First-principles data

Task: estimate the rSCAN result for trigonal Ge6Si5C (space group P3m1, #156) (at 20 GPa).
Answer: electronic density of states near the Fermi level (within about 0.4 eV) 0.079 states/eV per atom

Task: estimate the r2SCAN+D3(BJ) result for orthorhombic WMo2NbSe8 (space group Pmm2, #25) (-1.5% biaxial strain in the (010) plane).
Answer: electronic density of states near the Fermi level (within about 0.4 eV) 0.313 states/eV per atom, strain-induced change in total energy 6.524 meV/atom and average in-plane stress (tensile positive) -3.482 GPa

Task: estimate the WC result for Zr4Fe6AlSb (space group P-3m1) (spins ferromagnetic).
Answer: electronic density of states near the Fermi level (within about 0.4 eV) 0.697 states/eV per atom, spin polarization near the Fermi level -8.55 % and largest local spin magnetic moment μ_spin 1.604 Bohr magnetons

Q: What does PBEsol give for trigonal NbTa2HfN4 (space group P3m1, #156) (P3m1 order with 20% unlike pairs)?
A: The electronic density of states near the Fermi level (within about 0.4 eV) is 0.227 states/eV per atom.